Calculated properties

transition-state theory on HSE06-D3(BJ)//r2SCAN+rVV10 gives the reaction O-[C4H12NSi]* + Hf(NMe2)4 → O-Hf(NMe2)3* + [C4H12NSi]NMe2* (Hf(NMe2)4 = tetrakis(dimethylamido)hafnium) at a full inhibitor layer of bis(dimethylamino)dimethylsilane (bound by SiMe2(NMe2)2 + H* → SiC4H12N* + C2H7N; 2.0 per nm²) on amorphous TiO2 with 4.1 OH per nm² (1.46 nm² cell, gas at 10 Pa) (remark: not checked against measurements; from a constrained structure, not a true saddle; one patch of a glass that a learned potential made; the true top may be higher; with estimated vibrations) a log10 of the first-order rate constant for reaction of the adsorbed species, in s⁻¹, at 250 °C of -1.3.
transition-state theory on HSE06-D3(BJ)//r2SCAN+rVV10 gives the reaction O-[C4H12NSi]* + HfCl4 → O-HfCl3* + [C4H12NSi]Cl at a full inhibitor layer of bis(dimethylamino)dimethylsilane (bound by SiMe2(NMe2)2 + H* → SiC4H12N* + C2H7N; 2.0 per nm²), less one molecule per cell, on β-Si3N4(0001) slab carrying 6.0 OH and 6.0 NH surface groups per nm² (1.50 nm² surface unit cell, gas-phase pressure of 10 Pa) (remark: not checked against measurements; the slab has a lower form; with estimated vibrations) a log10 of the first-order rate constant for reaction of the adsorbed species, in s⁻¹, at 250 °C of -23.5.
transition-state theory on HSE06-D3(BJ)//r2SCAN+rVV10 predicts that the reaction WF6 → WF5* + F* at a full inhibitor layer of acetic acid (bound by AcOH + OH* → C2H3O2* + H2O; 3.4 per nm²), less one molecule per cell, on amorphous SiO2 with 4.1 OH per nm² (1.45 nm² cell, gas at 10 Pa) (remark: not checked against measurements; one patch of a glass that a learned potential made; the slab has a lower form; with estimated vibrations) has a log10 of the first-order rate constant for reaction of the adsorbed species, in s⁻¹, at 400 °C of 0.3.
transition-state theory on HSE06-D3(BJ)//r2SCAN+rVV10 predicts that the reaction Ru(dmbd)(CO)2* + H2 → Ru(dmbd)(CO)(H2)* + CO on a-HfO2 with 6.7 OH groups per nm² after chemisorption of Ru(DMBD)(CO)3 as Ru(DMBD)(CO)2* with loss of CO (1.19 nm² surface unit cell, gas-phase pressure of 10 Pa) (remark: not checked against measurements; a higher saddle may lie on the way; one patch of a glass that a learned potential made; the ligand could probably leave far faster unaided; the precursor's own reaction is doubtful; the saddle covers only part of the step; with estimated vibrations) has a log10 of the first-order rate constant for reaction of the adsorbed species, in s⁻¹, at 250 °C of -0.2.
transition-state theory on rev-vdW-DF2//r2SCAN+rVV10 predicts that the reaction AlMe3 → AlMe2* + Me* (AlMe3 = trimethylaluminium) at a full inhibitor layer of acetic acid (bound by AcOH + OH* → C2H3O2* + H2O; 5.4 per nm²), less one molecule per cell, on a-Al2O3 (7.2 OH/nm²) (1.11 nm² surface unit cell, gas-phase pressure of 10 Pa) (remark: not checked against measurements; from a constrained structure, not a true saddle; one patch of a glass that a learned potential made; the reference layer relaxed to a lower form; the slab has a lower form; with estimated vibrations) has a log10 of the first-order rate constant for reaction of the adsorbed species, in s⁻¹, at 250 °C of -10.4.
transition-state theory on rev-vdW-DF2//r2SCAN+rVV10 gives the reaction HfCp2Me2 → Hf(C5H5)2Me* + Me* (HfCp2Me2 = bis(cyclopentadienyl)dimethylhafnium) at a full inhibitor layer of butylphosphonic acid (bound by BuPO3H2 → PC4H10O3* + ½ H2; 5.4 per nm²), less one molecule per cell, on bare W(110) (1.48 nm² cell, gas at 10 Pa) (remark: not checked against measurements; from a constrained structure, not a true saddle; its electronic state is in doubt; the inhibitors move aside, over an unknown barrier; the reference layer relaxed to a lower form; with estimated vibrations) a log10 of the first-order rate constant for reaction of the adsorbed species, in s⁻¹, at 250 °C of -47.3.
transition-state theory on optB88-vdW//r2SCAN+rVV10 gives the reaction Hf(OtBu)4 → Hf(OtBu)3* + OtBu* (Hf(OtBu)4 = tetrakis(tert-butoxo)hafnium) at a full inhibitor layer of butanethiol (bound by BuSH → C4H9S* + ½ H2; 6.1 per nm²), less one molecule per cell, on bare Cu(111) (1.48 nm² cell, gas at 10 Pa) (remark: not checked against measurements; a surface atom is drawn up, over an unknown barrier; from a constrained structure, not a true saddle; with estimated vibrations) a log10 of the first-order rate constant for reaction of the adsorbed species, in s⁻¹, at 250 °C of -28.4.
transition-state theory on optB88-vdW//r2SCAN+rVV10 predicts that the reaction Hf(MeCp)2Me(OMe) → Hf(MeCp)2(OMe)* + Me* (Hf(MeCp)2Me(OMe) = methoxo(methyl)bis(methylcyclopentadienyl)hafnium) at a full inhibitor layer of acetic acid (bound by AcOH → C2H3O2* + ½ H2; 7.6 per nm²), less one molecule per cell, on clean ruthenium (0001) surface (1.57 nm² surface unit cell, gas-phase pressure of 10 Pa) (remark: not checked against measurements; a surface atom is drawn up, over an unknown barrier; from a constrained structure, not a true saddle; the inhibitors move aside, over an unknown barrier; with estimated vibrations) has a log10 of the first-order rate constant for reaction of the adsorbed species, in s⁻¹, at 250 °C of -30.3.